{"compound": "a shorted capacitor of wurtzite Al0.86B0.14N (0001) between Ru(0001) electrodes", "system": "8 cation planes thick, ordered alloy with zigzag chains of the rarer cation, hcp Ru strained to fit the film, single domain", "method": "r2SCAN+rVV10", "remark": "not checked against measurements", "lower principal epitaxial strain of the electrode on the film (tensile positive) [%]": -1.0, "major principal strain imposed on the electrode to fit the film (positive in tension) [%]": -0.8}
{"compound": "wurtzite Al0.67Sc0.33N(0001) capacitor with short-circuited Mo(110) electrodes", "system": "film 8 cation planes thick with zigzag-chain ordering of the minority cation, bcc Mo electrode strained to the film's in-plane lattice, monodomain", "method": "r2SCAN+rVV10", "remark": "not checked against measurements", "lower principal epitaxial strain of the electrode on the film (tensile positive) [%]": -4.3, "major principal strain imposed on the electrode to fit the film (positive in tension) [%]": 3.6}
{"compound": "t-PbZr0.5Ti0.5O3(001) (space group P4mm) between Ir-terminated IrAl(001) electrodes in short circuit", "system": "17 cation planes thick, ending in PbO, ordered alloy, CsCl-type IrAl strained to fit the film, abrupt single-domain model", "method": "r2SCAN+rVV10", "remark": "not checked against measurements", "lower principal epitaxial strain of the electrode on the film (tensile positive) [%]": -5.7, "major principal strain imposed on the electrode to fit the film (positive in tension) [%]": -5.7}
{"compound": "hexagonal wurtzite Al0.86B0.14N(0001) slab between the N-terminated (111) surfaces of two TaN electrodes shorted together", "system": "rock-salt TaN contacts strained to fit a film 8 cation layers thick, ordered alloy with the less common cation in zigzag chains, single polarization domain", "method": "r2SCAN+rVV10", "remark": "not checked against measurements", "lower principal epitaxial strain of the electrode on the film (tensile positive) [%]": -2.4, "major principal strain imposed on the electrode to fit the film (positive in tension) [%]": -2.1}
{"compound": "short-circuited Ni(001)/PbZr0.5Ti0.5O3(001)/Ni(001) capacitor with a tetragonal P4mm film", "system": "16 cation planes thick, ending in (Zr,Ti)O2 below and PbO above, ordered alloy, fcc Ni strained to fit the film, single domain", "method": "r2SCAN+rVV10", "remark": "not checked against measurements", "lower principal epitaxial strain of the electrode on the film (tensile positive) [%]": 2.8, "major principal strain imposed on the electrode to fit the film (positive in tension) [%]": 2.8}